Simulation summary

1. Ni4PtIr3Si8 (Pm), neutral V_Ni (site 4 of 4), pure-element reservoirs, 32-atom supercell: r2SCAN formation energy E_f 2.1 eV
2. Ir5Sc2B2Si (P4/mbm), neutral V_Sc, pure-element reservoirs, 40-atom supercell: SevenNet-l3i5 (machine-learned potential) formation energy E_f 3.1 eV
3. PtNaRbAs2 (C2/c), neutral V_Na, pure-element reservoirs, 30-atom supercell: MACE-MPA-0 (machine-learned potential) formation energy E_f 0.8 eV
4. Hg3S2F2 (I2_13), neutral F_i, pure-element reservoirs, 28-atom supercell: AM05 formation energy E_f -0.3 eV
5. InPd (C2/m), neutral Pd_In (next to 5 In and 6 Pd), supercell size: 30 atoms, chemical potential limit: In-rich: r2SCAN+rVV10 formation energy E_f 2.2 eV
6. Pb3SnSe2Te2 (R3m), neutral Te vacancy (next to 6 Pb), 32-atom cell, from the pure elements: LDA formation energy E_f 2.1 eV
7. Ti4La3LiO12 (Cm), neutral V_La (11-fold site), pure-element reservoirs, 40-atom supercell: SevenNet-0 (machine-learned potential) formation energy E_f 3.4 eV
8. ordered Cd0.4Hg0.6Te (Cm), neutral Cd_Hg (site 2 of 2), pure-element reservoirs, 30-atom supercell: TM (remark: doubtful: it includes the strain energy of another functional's geometry) formation energy E_f -0.5 eV
9. Ti3S5Te (P3m1), neutral V_S (site 5 of 5), pure-element reservoirs, 36-atom supercell: MACE-MPA-0 (machine-learned potential) (remark: doubtful: it includes the strain energy of another functional's geometry) formation energy E_f 2.0 eV
10. Sn2TaSe6, neutral Se_Sn in a sheet, pure-element reservoirs, 27-atom supercell: r2SCAN formation energy E_f 2.0 eV
11. RbCsHOCl (Cm), neutral O_i, pure-element reservoirs, 30-atom supercell: r2SCAN formation energy E_f 0.6 eV
12. RbMgH2F (P4/mmm), neutral H interstitial, 40-atom cell, from the pure elements: MACE-MPA-0 (machine-learned potential) formation energy E_f 1.5 eV
13. Au2RuY3 (P4/mmm), neutral Ru_Au, pure-element reservoirs, 24-atom supercell: PET-OMat-S (machine-learned potential) formation energy E_f 1.2 eV
14. Ti6AuAs2 (P31m), neutral C interstitial, 27-atom cell, from the pure elements: PBEsol formation energy E_f 0.9 eV
15. Ge3SiO8 (C2), neutral O interstitial, 24-atom cell, from the pure elements: PBEsol formation energy E_f 1.7 eV
16. GeSi4C2 (Cm), neutral V_Si (site 1 of 8), pure-element reservoirs, 42-atom supercell: r2SCAN formation energy E_f -0.4 eV